Simulation summary

Within r²SCAN, Mo3NbTe8 (P-6m2) is found to have an electronic density of states near the Fermi level (within about 0.4 eV) of 0.265 states/eV per atom.
Bi4GeSnTe8 (C2/m) was studied in PBE, where its electronic density of states near the Fermi level (within about 0.4 eV) equals 0.448 states/eV per atom.
Within PW91, HfN6Ti5 (P-6m2) (at the lattice parameters of HfZr5N6) is found to have an electronic density of states near the Fermi level (within about 0.4 eV) of 0.494 states/eV per atom.
CoIr3 (Cmmm) (under biaxial strain of +2.25% in the (001) plane) was studied in PBE, where its electronic density of states near the Fermi level (within about 0.4 eV) equals 1.220 states/eV per atom and its largest local spin magnetic moment μ_spin equals 1.580 μ_B.
ZrCrMnOs (I-4m2) was studied in r²SCAN, where its electronic density of states near the Fermi level (within about 0.4 eV) equals 1.216 states/eV per atom, its spin polarisation in the vicinity of the Fermi level equals 22.93 % and its largest local spin magnetic moment μ_spin equals 3.254 μ_B.
Mn2Sc (P6_3/mmc) was studied in LDA, where its electronic density of states near the Fermi level (within about 0.4 eV) equals 1.122 states/eV per atom.
Ag3Ba2O7Sc (Pmmm) (P = 8 GPa) was studied in PBE, where its electronic density of states near the Fermi level (within about 0.4 eV) equals 0.172 states/eV per atom.
Co6Ge2MgSi4 (P3m1) (+2% biaxial strain parallel to (0001), zero out-of-plane strain) was studied in r²SCAN, where its electronic density of states near the Fermi level (within about 0.4 eV) equals 0.404 states/eV per atom, its energy difference ΔE with respect to the unstrained lattice equals 13.16 meV per atom and its mean in-plane normal stress in the tension-positive convention equals 8.036 GPa.
Co7CuTa4 (C2/m) (under biaxial strain of +0.5% in the (100) plane) was studied in PBE, where its electronic density of states near the Fermi level (within about 0.4 eV) equals 1.349 states/eV per atom.
Within PBEsol, NbSb2O6 (Pbca) (on the lattice of NbBi2O6) is found to have an electronic density of states near the Fermi level (within about 0.4 eV) of 0.301 states/eV per atom.
GeSi7Ti4 (C2) (uniaxial [001] strain of -1.5%) was studied in rev-vdW-DF2, where its electronic density of states near the Fermi level (within about 0.4 eV) equals 0.334 states/eV per atom.
Within LDA, titanium phosphide (Fm-3m) (C2/m before relaxation) is found to have an electronic density of states near the Fermi level (within about 0.4 eV) of 0.600 states/eV per atom.
Cu6SeS5 (P3m1) (+1.5% shear strain between [0001] and [1-100]) was studied in WC, where its electronic density of states near the Fermi level (within about 0.4 eV) equals 0.311 states/eV per atom.
Within r²SCAN, HfN3Zr2 (Cm) (uniaxial [001] strain of -1.2%) is found to have an electronic density of states near the Fermi level (within about 0.4 eV) of 0.241 states/eV per atom, an energy difference ΔE with respect to the unstrained lattice of 2.001 meV per atom and a uniaxial stress (tension positive) of -4.403 GPa.
C5NNb2Ta2V2 (Pm) was studied in LDA, where its electronic density of states near the Fermi level (within about 0.4 eV) equals 0.477 states/eV per atom.
Within rVV10, NbS7SeW3 (Pm) is found to have an electronic density of states near the Fermi level (within about 0.4 eV) of 0.234 states/eV per atom.
Within rev-vdW-DF2, B5InN5P (P3m1) is found to have an electronic density of states near the Fermi level (within about 0.4 eV) of 0.292 states/eV per atom.
Within r²SCAN, TaNb3O8 (Cmmm) (+3.6% shear strain between [010] and [100]) is found to have an electronic density of states near the Fermi level (within about 0.4 eV) of 0.345 states/eV per atom, an energy difference ΔE with respect to the unstrained lattice of 2.187 meV per atom and a shear stress τ of 1.665 GPa.
Within WC, niobium (I4/mmm) is found to have an electronic density of states near the Fermi level (within about 0.4 eV) of 1.129 states/eV per atom.
AlC4SiZr6 (P-6m2) was studied in PW91, where its electronic density of states near the Fermi level (within about 0.4 eV) equals 0.288 states/eV per atom.
TiNbN2 (C2/m) (-1.6% uniaxial strain along [100]) was studied in LDA, where its electronic density of states near the Fermi level (within about 0.4 eV) equals 0.417 states/eV per atom, its energy difference ΔE with respect to the unstrained lattice equals 3.339 meV per atom and its uniaxial stress (tension positive) equals -6.701 GPa.
As3La4 (I-43d) was studied in PBEsol, where its electronic density of states near the Fermi level (within about 0.4 eV) equals 0.821 states/eV per atom.
Al6As3P2Sb (P3m1) was studied in r²SCAN, where its electronic density of states near the Fermi level (within about 0.4 eV) equals 0.257 states/eV per atom.
AlSnSr (P6_3/mmc) was studied in PBEsol, where its electronic density of states near the Fermi level (within about 0.4 eV) equals 0.212 states/eV per atom, its Hill-averaged shear modulus G_H equals 32.00 GPa, its isotropic Young's modulus in the Voigt–Reuss–Hill (VRH) scheme equals 76.92 GPa, its C11 equals 100.2 GPa, its C12 equals 29.95 GPa and its C13 equals 25.36 GPa.